DFT results

| compound | symmetry | system | theory | remark | result |
|---|---|---|---|---|---|
| WMoO6 | P4cc | - | GGA-PBEsol | - | average volume per atom 13.5 Å^3/atom |
| TaGe2 | - | thin film exposing the (0001) face, about 11 Å thick, with Si for the outermost Ge | GGA-PBEsol | - | mean nearest-neighbour (NN) spacing 2.583 angstrom; thickness excluding van der Waals radii 9.179 angstrom; distance from a substituent to the closest unsubstituted atom of the slab 2.688 angstrom |
| SnS2 | - | As substituting for S in a sheet, 1 in 24 | HSE | doubtful | valence band maximum below the vacuum level 6.75 eV |
| TiWSi4 | F222 | - | PW91 | - | DOS near E_F (about ±0.2 eV) 0.331 states/eV per atom |
| ZrTe2 | P-3m1 | Br replacing Te (BrTe), under -0.75% of biaxial strain in the (0001) plane, 1 in 18 | PET-MAD-S 1.6 (machine-learned potential) | doubtful: it includes the strain energy of another functional's geometry | substitutional energy -1.19 eV |
| CdH2 | Fm-3m | - | r²SCAN | - | calculated energy gap 0.00 eV |
| LiMn2InTe4 | I-42m | neutral vacancy on the Mn sublattice (VMn), 32-atom cell | HSEsol | doubtful: the step to a band edge, which was taken from another method's bands, may not hold here | calculated energy gap between occupied and unoccupied states 0.156 eV |
| WNbSe3Te | P3m1 | neutral vacancy on the Nb sublattice (VNb), 24-atom cell | rev-vdW-DF2 | - | average outward movement of the atoms coordinating the defect site 0.041 angstrom; maximum host-atom displacement 0.085 angstrom |
| CoCrFeO4 | Imma | - | rigid-ion Morse (force field) | not the ground state | E_mix (ref. CoFe2O4 and CoCr2O4, both Fd-3m) 0.651 meV atom⁻¹ |
| C | I4_1/amd | substitutional P (PC), under -1% of biaxial strain in the (001) plane, 1 in 32 | GGA-PBEsol | - | lattice parameter a 2.490 angstrom; unit-cell parameter c 3.657 angstrom; average distance from the impurity site to the 4 nearest atoms 1.700 angstrom; change in average atomic volume 2.554 % |
| HfZr2Se6 | - | S replacing Se (SSe) in a sheet, 1 in 24 | HSE | - | calculated largest E_g near the Fermi energy 1.100 eV; calculated energy gap between occupied and unoccupied states 1.100 eV |
| B19 WIr | - | (100) surface plane, 11.1 Å film | GGA-PBEsol | - | surface energy 3.04 J m-2 |
| Cs2CdHgCl6 | Fm-3m | - | LDA | - | bulk modulus K 43 GPa |
| ZnZrO3 | R3c | (11-20) surface plane, 5.3 Å film | SevenNet-l3i5+D3(BJ) (machine-learned potential) | - | surface energy 1.41 J m-2 |
| cubic Ag2O | - | (111) surface plane, 5.4 Å film | PET-MAD-S 1.6+D3(BJ) (machine-learned potential) | - | surface energy 0.85 J m-2 |
| Sr2ScVO6 | I4/m | - | GGA-PBEsol | - | average volume per atom 12.1 Å^3/atom |
| Cs2HfCl6 | Fm-3m | (110) surface, 10.9 Å film | r²SCAN | - | valence band maximum below the vacuum level 7.49 eV |
| PbCdTe2 | R-3m | Al substituting for Pb, 14.3% Al | r²SCAN | - | DOS near E_F (about ±0.4 eV) 0.144 states/eV per atom |
| NbWSSe3 | P3m1 | Bi substituting for Se (site 1 of 3), 1 in 12 | PET-OMAD-S (machine-learned potential) | doubtful: it includes the strain energy of another functional's geometry | substitutional energy 1.69 eV |
| ScInO3 | R3c | (11-20) surface plane, 10.8 Å film | vdW-DF | - | CBM depth below vacuum 4.46 eV |
| Pb2SnSe3 | P-3m1 | - | GGA-PBE | - | lattice parameter a 4.360 angstrom; unit-cell parameter c 10.70 angstrom |
| SnGeSeTe | Pmn21 | - | rev-vdW-DF2 | - | lattice parameter a 4.154 angstrom; unit-cell parameter b 11.42 angstrom; unit-cell parameter c 4.713 angstrom |
| willemite-II Si3N4 | - | Ga replacing Si (GaSi), 1 in 12 | GGA-PBE | doubtful | total spin moment per cell 0.999 μB |
| Si3C2Ge | I-4m2 | - | GGA-PBE | - | bulk modulus K 147 GPa |